Computed values

crystal & space group & system & functional & remark & result & experiment \\
\hline
4H-silver & P63/mmc & (10-10) surface, 7.6-Å-thick slab & PBEsol & - & electron work function 4.60 eV & Ag (Fm-3m): work function = 4.7 eV (mean of literature values) \\
Cd3STe2 & I-4m2 & (100) surface, 6.8 Å film & PBE & - & surface energy γ 0.24 J/m2 & - \\
CoNi2Si6 & I4/mmm & (1 0 0) surface, 3.8-Å-thick slab & PBEsol & - & surface energy γ 1.66 J/m2 & - \\
CoAl2 & P-3m1 & - & MEAM (force field) & doubtful: it relaxed to a cell whose proportions differ from the given one's by over 8% & GH 58.67 GPa; Young's modulus (Voigt–Reuss–Hill average) 151.8 GPa; C11 227.6 GPa; C12 115.3 GPa; C13 87.85 GPa; C33 130.1 GPa & - \\
Al3InSb2Bi2 & Fmm2 & - & PBE+D3(BJ) & - & density of states within about 0.4 eV of the Fermi energy 0.243 states/eV per atom & - \\
Zr2As3Se & P4mm & - & PBEsol & - & density of states within about 0.4 eV of the Fermi energy 0.246 states/eV per atom & - \\
FeGaCl6 & R3 & freestanding sheet, 1-layer & rev-vdW-DF2 & doubtful: the cells may be in different spin or electronic states, so their differences needn't come from the stated change & E_vac − E_CBM 6.92 eV & - \\
CaSn & Cmcm & (0 1 0) surface, 5.6-Å-thick slab & PET-OMat-S (machine-learned potential) & - & surface energy γ 0.39 J/m2 & - \\
barium orthotitanate & I4/mmm & (0 0 1) surface, 20.2-Å-thick slab & r2SCAN & doubtful: it includes the strain energy of another functional's geometry & surface energy γ 0.43 J/m2 & - \\
Hf2ZrCN & R3m & (11-20) surface, 8.1-Å-thick slab & PBEsol & - & electron work function 3.43 eV & - \\
Sn2SeTe & R-3m & (11-20) surface, 8.7-Å-thick slab & HSE06@PBE & - & calculated direct band gap 0.977 eV & - \\
ZnTiAs2S8 & C2 & P_S (site 1 of 4), 12.5% P doping & r²SCAN+D3(BJ) & - & cell length a 10.68 Å; cell length b 8.334 Å; unit cell dimension c 6.104 Å; ⟨d⟩ from the doped site to its 2 NNs 2.205 Å; relative change in volume per atom 1.200 % & - \\
rutile vanadium dioxide & P42/mnm & (1 0 0) surface, 11.5-Å-thick slab & PBE & - & electron work function 5.85 eV & VO2 (P21/c): work function = 4.81 eV \\
Al5P3N2 & R3m & - & PBE & - & cell length a 3.579 Å; unit cell dimension c 44.52 Å; calculated density 2.581 g cm⁻³; average nearest-neighbor distance 2.114 Å; minimum distance between any two atoms 1.891 Å & - \\
MoSe2 & - & V substituting for Mo in a sheet, 14.3% V & r2SCAN & - & net μ_spin per cell 1 μB; highest spin moment of any atom 0.632 μB & - \\
TiPdSi2 & Pmn21 & (100) surface, 7.8 Å film & PBE & - & density of states within about 0.2 eV of the Fermi energy 0.479 states/eV per atom & - \\
InGaSSe & R3m & freestanding sheet, 1-layer & PET-OMat-S+D3(BJ) (machine-learned potential) & - & formation energy per atom -0.51 eV/atom & - \\
1T-lithium titanium disulfide & - & (10-10) surface, 5.9-Å-thick slab & PBEsol & - & calculated energy band gap 0.00 eV & - \\
Ta2NbN3 & P-6 & neutral V_Ta (3-fold site), supercell size: 36 atoms & PBE & - & density of states within about 0.4 eV of the Fermi energy 0.222 states/eV per atom & - \\
monoclinic gallium(III) selenide & - & (0 1 0) surface, 11.7-Å-thick slab & HSE06@PBE & - & ionization energy 5.92 eV & - \\
GeSi3O8 & Cmmm & Ga_Si (site 2 of 2), sublattice concentration 1/6 & PBE & - & energy of substitution 4.31 eV & - \\
HfZrN2 & P-6m2 & C_N (next to 6 Hf), 16.7% C doping & PBE & - & cell length a 3.187 Å; unit cell dimension c 16.46 Å; ⟨d⟩ from the doped site to its 6 NNs 2.272 Å; relative change in volume per atom 1.362 % & - \\
Co4Pt3Cu5 & Pmm2 & - & PET-OMat-S (machine-learned potential) & - & elastic-constant Debye temperature TD 307.2 K & - \\
SnGeO4 & Cmmm & (010) surface, 13.1 Å film & PBE+D3(BJ) & - & E_vac − E_CBM 6.55 eV & - \\